| Compound | System | Method | Remark | IR band intensity per simulation cell (electric field along the surface normal) [km/mol] |
|---|---|---|---|---|
| a-SiO2 surface at a coverage of 4.1 OH/nm² | band of the rock of CH3 bonded to C (mixed with the C-C stretch of CH2 bonded to C and Si; wag of CH2 bonded to C and Si; one mode per cell) at the reacting site after the step O-H* + Si(nPr)Cl3 → O-Si(nPr)Cl2* + HCl, lateral cell size 1.5 nm² | r2SCAN+rVV10 | not checked against measurements; one small patch, and a learned potential made the glass; the product may have lower forms | 2.2 |
| Si (001) (2×1 phase, H-capped elsewhere) | band of the scissor of SiH2 bonded to Cl and Si (one mode per cell) at the reacting site after the step SiH2Cl2(g) → SiH2Cl* + Cl* (at the two atoms of one dimer (bare Si and bare Si)), lateral cell size 2.4 nm² | r2SCAN+rVV10 | not checked against measurements; the product may have lower forms | 9.8 |
| NH2/NH-terminated amorphous Si3N4 (4.3 NH2/nm², 4.3 NH/nm²) | band of the Si-N stretch of NH bonded to two Si (mixed with the Si-N stretch of NH2 bonded to Si; one mode per cell) at the reacting site after the step N-H* + Hf(NMe2)4 → N-Hf(NMe2)3* + HNMe2, lateral cell size 1.2 nm² | rev-vdW-DF2 | not checked against measurements; one small patch, and a learned potential made the glass; the product may have lower forms | 1.5 |